Computed values

wurtzite AlN (P63mc), Li on Al's site next to Y on Al's site, charge -1, spin 1/2, about Cs symmetry, nucleus: N with 3 Al at 1.82 to 1.84 Å and 1 Li at 1.95 Å, 3.08 Å from the atom with the most spin, mean of 2 alike; DD-PBE0 on HSE06 geometries; isotropic ¹⁴N hyperfine coupling a 5.45 MHz; axial ¹⁴N hyperfine coupling b (A∥ = a + 2b) 3.31 MHz; net spin on the atom (in its Voronoi cell) 0.062 electrons